Simulation summary

* amorphous In-Ga-Zn oxide (In:Ga:Zn = 5:1:6), O atom (bonded to 2 In and 2 Zn; 3.06 Å from the defect) at interstitial H (charge -1; as a hydroxyl; nearest metals Zn at 2.3 Å, Zn at 2.6 Å, In at 2.7 Å, In at 2.9 Å and In at 2.9 Å): LAK on r2SCAN geometries (remark: such values missed their lab check; a learned potential made the glass; it may ionize in a larger cell; metals trap two of the electrons, and in HSE06 such forms are almost never as stable as charge +1; includes a lasting rearrangement of the glass) ¹⁷O QCC (C_Q) 4.17 MHz
* thermal (non-plasma) ALD of Mo2N on the Mo/N-terminated β-Mo2N(001) surface, Mo(CO)6 first, then (CH3)3CNH2, doses: 10 Pa for 2 s then 100 Pa for 10 s, with 5 s purges: a mean-field microkinetic model on r2SCAN+rVV10//rev-vdW-DF2 (worse than guessing on published processes) (remark: this model missed its lab check; the model lacks some of a nitride's states, so a lack of growth may be false; growth from the precursor alone may be false; the model has no sink for the precursor's carbon, so any that stays limits growth; unlimited, CVD-like growth from an endless supply of gas, off the film's composition, with solid C favoured; the precursor alone deposits more if its residues can form a compound; not yet steady) net Mo growth per cycle at 300 °C 0.65 atoms/nm², net N growth per cycle at 300 °C 0.00 atoms/nm², net Mo growth per cycle at 400 °C 6.4 atoms/nm², net N growth per cycle at 400 °C 0.00 atoms/nm²
* Hf on Si's site near the interface of monoclinic HfO2(001) on amorphous SiO2, a-SiO2 side, 1.6 Å from interface 2, site with 4 O nearest neighbors: TASK (remark: one site in one model; includes a wider rearrangement of the stack; not converged with the cell's size; the same calculation in HSE06 missed its lab check) defect effective U parameter centered on charge state -1 -0.14 eV
* rutile germanium dioxide, boron interstitial defect (B_i), in the q = +3 charge state: r²SCAN on-site force constant of B along the softest direction 24.4 eV/Å², B self-force constant in the principal direction of intermediate stiffness 32.7 eV/Å², B self-force constant along the stiffest principal axis 32.7 eV/Å²
* single GaSe-type AlSe layer on a single ZrS2 layer in antiparallel orientation and AbC BaaB registry, site letters run upward, cations lowercase and anions uppercase, layers constrained to equal in-plane lattice constants: r2SCAN+rVV10 (remark: not checked against measurements) VBM energy at 0.28 of the way from Γ to K, with the vacuum level above the slab set to zero -6.058 eV, proportion of the valence-band-edge state localised in layer 1 from the bottom 8 %, proportion of the valence-band-edge state localised in layer 2 from the bottom 92 %, conduction band minimum at M relative to the top vacuum level -5.213 eV, CBM weight on layer 1 from the bottom 100 %, CBM weight on layer 2 from the bottom 0.00 %
* NH3* + I* → NH2* + HI* on Mo(111): rev-vdW-DF2 (remark: the barrier may be too low, as DFT didn't follow the whole path; the saddle is mainly another motion than the bond's breaking) r(N···H) of the scissile bond in the transition structure 2.99 Å, TS H···I distance (bond formation) 1.80 Å, absolute value of the transition-state imaginary frequency, frozen slab 105 cm-1, Q_ads^TS (Bader, net) -0.70 e, ZPE difference between transition state and initial state -0.27 eV
* CF4(a) → CF3(a) + F(a) on the W(110) facet: optB88-vdW//rev-vdW-DF2 (remark: not checked against measurements) reaction energy at infinite separation of the adsorbed species -1.77 eV
* NH2/NH-terminated β-Si3N4(0001) (6.0 NH2/nm², 6.0 NH/nm²), etch step (*N)2(*NH)Si(CF3) + HF(g) → (*N)2(*NH)SiF + CHF3(g) (HF replacing CF3), simulation cell of 1.50 nm²: transition-state theory on r2SCAN+rVV10 (remark: this method missed its lab check on barriers; a higher saddle may lie on the way; a lower path may exist) log10 of the elementary-step rate per free surface site in s⁻¹ from the gas at p = 1 Torr and T = 250 °C -14.2, log10 of the elementary-step rate per free surface site in s⁻¹ from the gas at p = 1 Torr and T = 600 °C -6.8, log₁₀ of the surface reaction rate constant k (s⁻¹) from the adsorbed state at 25 °C -30.6, log₁₀ of the surface reaction rate constant k (s⁻¹) from the adsorbed state at 250 °C -11.3, log₁₀ of the surface reaction rate constant k (s⁻¹) from the adsorbed state at 600 °C -1.0
* C2H4 adsorbed on Al/Rh-terminated RhAl(110) precovered with 11.9 Al per nm², 1.01 nm² cell: rev-vdW-DF2 q_ads (Bader) -1.30 e, adsorption-induced work function shift Δφ 0.01 eV, largest harmonic frequency of the adsorbed species 2968 cm-1
* amorphous phase of In-Ga-Zn-O with 1:4:1 cation stoichiometry, O atom (bonded to 1 In, 2 Ga and 1 Zn; 3.30 Å from the defect) at interstitial H (charge +1; as a hydroxyl; nearest metals Zn at 2.4 Å, Ga at 2.6 Å, In at 2.7 Å, Ga at 2.9 Å and Ga at 3.3 Å): r²SCAN (remark: such values missed their lab check; a learned potential made the glass) ¹⁷O QCC (C_Q) 1.74 MHz, EFG asymmetry parameter η 0.87
* clean (110) surface of In0.5Ga0.5As, O atom (bonded to C, and to Ga of the surface; accepting an H bond from O) of intact adsorbed hexafluoroacetylacetone (enol), adsorption density 0.69 nm⁻²: r2SCAN+rVV10 (remark: the alloy is an ordered stand-in) d_O-C 1.32 Å, O–Ga bond length to the surface 1.94 Å, H···A hydrogen-bond length (accepted from O) 1.63 Å, Δz above the uppermost heavy atom of the adsorbate-free surface 1.2 Å
* diamond (carbon), substitutional silver (AgC), charge -1, spin 1, about C3v symmetry, nucleus: C with 4 C at 1.51 to 1.55 Å, 3.98 Å from the atom with the most spin, mean of 3 alike: r2SCAN on HSE06 geometries (remark: in a test radical the isotropic part was over 25% off the all-electron value) isotropic HFCC for ¹³C 13.5 MHz, ¹³C anisotropic hyperfine parameter b (A∥ = a + 2b) 1.48 MHz
* Au(111) slab, initially bare, with Cl surface coverage of 13.7 atoms per square nanometre, surface area of 0.87 nm² per cell: r2SCAN+rVV10 (remark: a rebuilt layer, which a real surface needn't reach) Q_Bader (mean, before modification) of surface Au that ends up bonded to 1 added Cl -0.03 e, average Bader charge on surface Au atoms with 1 added Cl, after surface modification 0.16 e, pre-modification average Au–Au back-bond distance (bonds that remain unbroken) at surface Au sites that bind 1 added Cl 2.906 Å, average backbond length to Au after the modification for surface Au bound to 1 of the added Cl (intact backbonds only) 2.882 Å
* diffusion of the pair of substitutional Cl and a vacancy on Co sites along the coincidence interface of Si-terminated CoSi2(111) with Si-terminated 3C-SiC(111), periodic interface cell with 9:13 surface cells, 13.9° between the lattices, SiC strain 1.5% × 1.5%: GGA-PBEsol (remark: the same calculation in r2SCAN missed its lab check; an idealized interface) E_segr vs the same defect in bulk CoSi2 (<0 = bound) -2.29 eV
* zinc-blende InP (space group F-43m), In on P's site, charge +3, spin 1/2, about Cs symmetry, nucleus: In with 4 P at 2.54 to 2.61 Å, 5.8 Å from the atom with the most spin, mean of 2 alike: r2SCAN on HSE06 geometries (remark: this charge is never the stable one; the isotropic part lacks core polarization; in a test radical the isotropic part was over 25% off the all-electron value) A_iso(¹¹⁵In) 57.9 MHz, ¹¹⁵In dipolar hyperfine coupling T (A∥ = A_iso + 2T) 9.26 MHz
* (001) surface of SnF4, ligand transfer F* + BCl3 → Cl* + BFCl2, which hands Cl to a top Sn atom (originally bonded to 6 F; already with 2 Cl in place of as many F), surface area of 1.65 nm² per cell: HSE06-D3(BJ)//r2SCAN+rVV10 (remark: not checked against measurements) ΔE_ads before reaction (negative if bound) -0.32 eV, reaction energy from the separated reactants to the adsorbed products, before desorption 0.38 eV
* α-cristobalite SiO2(101) with a surface NH2 density of 4.9 nm⁻², etch step (*O)SiF3 + HF(g) + NH3(g) → *OH + NH3(g) + SiF4(g) (HF breaking the last Si-O back bond, with NH3 as the proton's relay; once the site has reacted with 2 HF), simulation cell of 1.63 nm²: HSE06-D3(BJ)//r2SCAN+rVV10 with a ωB97M-V cluster correction (remark: r2SCAN+rVV10 missed its lab check on barriers; the surface is metastable, as it has a lower form) activation barrier from an intermediate 0.81 eV, ΔETS vs. isolated reactants -0.66 eV, reverse activation energy from an intermediate 0.76 eV
* AlN(0001) terminated by NH2 on 75 % and NH3 on 25 % of the top-layer Al atoms, recoil ejection of H from the surface, topmost H, bonded to 1 surface N atom, initial velocity along the outward normal, 1.00 nm² supercell, T = 0 K: r2SCAN molecular dynamics (remark: not checked against measurements; from the kinematics of one elastic head-on hit from behind, so not a sputtering threshold) min. He ion impact energy for threshold recoil 8.69 eV, min. Ne ion impact energy for threshold recoil 30.8 eV, min. Ar ion impact energy for threshold recoil 58.2 eV, min. Kr ion impact energy for threshold recoil 119 eV, min. Xe ion impact energy for threshold recoil 185 eV, critical electron-beam energy for recoil ejection 2.56 keV
* amorphous oxide of In and Zn in the atomic ratio 1:2, O atom (neighbours Zn at 2.02 Å (which has 4 O), Zn at 2.02 Å (4 O), Zn at 2.05 Å (4 O), In at 2.15 Å (5 O); 1.66 Å from the defect) at an O vacancy (charge +2; the missing O was bonded to 1 In and 3 Zn; nearest metals Zn at 1.8 Å, In at 2.5 Å, Zn at 2.5 Å, Zn at 2.6 Å and In at 3.3 Å): HSE06 on r2SCAN geometries (remark: such values missed their lab check; a learned potential made the glass; includes a lasting rearrangement of the glass) ¹⁷O QCC (C_Q) -2.75 MHz, EFG asymmetry parameter η 0.71
* C replacing O, with added H, close to the interface of the a-SiO2/a-InGaZnO4 heterostructure, model no. 2, in the amorphous InGaZnO4, 1.9 Å away from interface 1: HSE (remark: one site in one model) net magnetic moment (spin only) in charge state +2 1 Bohr magnetons, maximum Hirshfeld spin moment on a single atom (C), charge state +2 0.39 Bohr magnetons
* sphalerite zinc selenide, zinc vacancy (VZn), μ_tot(q = 0) = 0 μB, μ_tot(q = -1) = 1 μB, q = -1 in a metastable atomic configuration: HISS (remark: from an extrapolated curve; such values missed their lab check) structural relaxation energy of the q = 0 state from the atomic positions of the q = -1 state 1.41 eV
* the gas-phase dissociative ionization e⁻ + BMe2(acac) → BMe2 + acac⁺ (rearranged) + 2 e⁻, acac: acetylacetonato: B2GP-PLYP-D3(BJ)//ωB97X-D3(BJ) (remark: not checked against measurements) thermochemical onset at 0 K 13.96 eV
* initially bare Ru(10-10), after adsorbing 13.1 Cl per nm², reaction 1/2 Cl2(g) → Cl(surface), 0.92 nm² cell: rev-vdW-DF2//r2SCAN+rVV10 (remark: r2SCAN+rVV10 missed its lab check; a rebuilt layer, which a real surface needn't reach; r2SCAN+rVV10's magnetism here may be an artefact) cumulative average reaction energy up to this coverage, starting from zero -1.70 eV, average reaction energy from 8.7 per nm² to this coverage -0.38 eV
* reaction Ni(dmap)2(g) + 5 AlH3(N(CH3)3)(g) → NiAl3(s) + 2 AlH2(dmap)(g) + 5 N(CH3)3(g) + 11/2 H2(g), dmap: 1-dimethylamino-2-propoxide: ωB97M(2) with measured sublimation enthalpies and rev-vdW-DF2's formation energy of the solid (remark: the same calculation in ωB97M-V missed its lab check) ΔrH(298 K) -2.72 eV